crystal; case; method; remark; result
reaction Rh(EtCp)(chd)* → Rh(cyclo[C(CHCH3)CHCHCHCH])(chd)* + H* on Rh(211) precovered with 11.2 H per nm²; 1.78 nm² cell, chd: 1,3-cyclohexadiene; harmonic transition-state theory on RPBE//rev-vdW-DF2; "may be too fast, as any rise to the separated fragments isn't counted; the reactant is unbound in this method, so this means little"; "log10 k_f(200 °C) in s⁻¹ 7.2; log10 k_f(300 °C) in s⁻¹ 8.1; log10 k_f(400 °C) in s⁻¹ 8.8"
the reaction IrCl(CO)3* → IrCl(CO)2* + CO* on Ir(111) precovered with 5.8 NH per nm²; 1.03 nm² cell; harmonic transition-state theory on optB88-vdW//rev-vdW-DF2; "the same calculation in rev-vdW-DF2 missed its lab check on clean surfaces' barriers; a bond is so stretched that an adsorbate may be little more than its pieces; the layer rearranges into a higher form than its reference, and a lower one may exist; may be too fast, as any rise to the separated fragments isn't counted"; "log10 k_f(200 °C) in s⁻¹ 8.3; log10 k_f(300 °C) in s⁻¹ 9.0; log10 k_f(400 °C) in s⁻¹ 9.4"
MoF₆* + B* → MoF₅* + BF* on Mo(321) (16.2 B/nm² precoverage); slab area 1.11 × 10⁻¹⁴ cm² per cell; harmonic transition-state theory on optB88-vdW//rev-vdW-DF2; "the same calculation in rev-vdW-DF2 missed its lab check on clean surfaces' barriers; the search may have missed a lower arrangement of the layer; may be too fast, as any rise to the separated fragments isn't counted"; "log10 k_fwd (s⁻¹ per site, unit coverages) at 200 °C 0.6; log10 k_fwd (s⁻¹ per site, unit coverages) at 300 °C 2.9; log10 k_fwd (s⁻¹ per site, unit coverages) at 400 °C 4.5"
*Al(CH₃)F₂ → *Al(CH₃)F + *F on the Al/Ru-terminated RuAl(110) facet; -; harmonic transition-state theory on RPBE//rev-vdW-DF2; -; "log10 k_f(200 °C) in s⁻¹ 7.7; log10 k_f(300 °C) in s⁻¹ 8.8; log10 k_f(400 °C) in s⁻¹ 9.5; log10 of the site-normalized backward rate constant in s⁻¹ at unit coverages, 300 °C 13.0; log10 of the fraction of gas-phase collisions with the surface that lead to reaction at 300 °C -2.2"
dissociation of adsorbed (CH₃)₂NNH₂ into adsorbed CH₃N(CH₂)NH₂ and H on the Ru(0001) surface precovered with 1.9 MeCp ligands per nm²; slab area 1.59 × 10⁻¹⁴ cm² per cell; harmonic transition-state theory on optB88-vdW//rev-vdW-DF2; "the same calculation in rev-vdW-DF2 missed its lab check on clean surfaces' barriers; may be too fast, as any rise to the separated fragments isn't counted"; "log10 k_f(200 °C) in s⁻¹ 6.6; log10 k_f(300 °C) in s⁻¹ 7.7; log10 k_f(400 °C) in s⁻¹ 8.4"
reaction Cu(dmap)2* → Cu(dmap)* + dmap* on Al-terminated θ-CuAl2(001) precovered with 5.5 C2H5 per nm²; 1.83 nm² cell, dmap: 1-dimethylamino-2-propoxide; harmonic transition-state theory on rev-vdW-DF2; "this method missed its lab check on clean surfaces' barriers; the surface itself rearranges; the layer rearranges into a higher form than its reference, and a lower one may exist; an adsorbed state may be short-lived; it may split as it lands; may be too fast, as any rise to the separated fragments isn't counted"; "log10 k_f(200 °C) in s⁻¹ 6.5; log10 k_f(300 °C) in s⁻¹ 7.5; log10 k_f(400 °C) in s⁻¹ 8.2"
the reaction Zr(CH3)F3* + H* → ZrF3* + CH4* on Al-terminated D023-ZrAl3(110); -; harmonic transition-state theory on RPBE//rev-vdW-DF2; "the saddle is only one stage's, and another may be higher; DFT didn't follow the whole path"; "log10 k_fwd (s⁻¹ per site, unit coverages) at 200 °C 5.8; log10 k_fwd (s⁻¹ per site, unit coverages) at 300 °C 7.2; log10 k_fwd (s⁻¹ per site, unit coverages) at 400 °C 8.2; log10 of the site-normalized backward rate constant in s⁻¹ at unit coverages, 300 °C 4.3"
CHC(ads) → C2(ads) + H(ads) on Al-terminated NiAl(100); -; harmonic transition-state theory on optB88-vdW//rev-vdW-DF2; the same calculation in rev-vdW-DF2 missed its lab check on barriers; "log10 k_f(200 °C) in s⁻¹ 1.9; log10 k_f(300 °C) in s⁻¹ 3.9; log10 k_f(400 °C) in s⁻¹ 5.3; log10 of the site-normalized backward rate constant in s⁻¹ at unit coverages, 300 °C 4.1"
Si₃H₈* → SiH₃SiH₂SiH₂* + H*, Co/Si-terminated CoSi(100), 1.3 iPr-amd nm⁻² precoverage; 1.56 nm² cell, iPr-amd: N,N'-diisopropylacetamidinate; harmonic transition-state theory on RPBE//rev-vdW-DF2; "an adsorbate has partly split; an adsorbed state may be short-lived; it may split as it lands; no saddle, as the path falls straight to the products"; "log10 k_f(200 °C) in s⁻¹ 11.3; log10 k_f(300 °C) in s⁻¹ 11.6; log10 k_f(400 °C) in s⁻¹ 11.8"
reaction Hf(N(CH3)2)4(NH2)* → Hf(N(CH3)2)4(NH)* + H* on Hf/N-terminated HfN(100); -; harmonic transition-state theory on rev-vdW-DF2; this method missed its lab check on barriers; "log10 k_f(200 °C) in s⁻¹ 2.1; log10 k_f(300 °C) in s⁻¹ 4.0; log10 k_f(400 °C) in s⁻¹ 5.4; log10 of the site-normalized backward rate constant in s⁻¹ at unit coverages, 300 °C -2.7"
the reaction Co(cyclo[CCHCHCHCH])(CO)2* → Co(CO)2* + cyclo[CCHCHCHCH]* on Co/Si-terminated CoSi2(110); -; harmonic transition-state theory on optB88-vdW//rev-vdW-DF2; the same calculation in rev-vdW-DF2 missed its lab check on barriers; "log10 k_f(200 °C) in s⁻¹ 6.4; log10 k_f(300 °C) in s⁻¹ 7.8; log10 k_f(400 °C) in s⁻¹ 8.8; log10 of the site-normalized backward rate constant in s⁻¹ at unit coverages, 300 °C 8.4"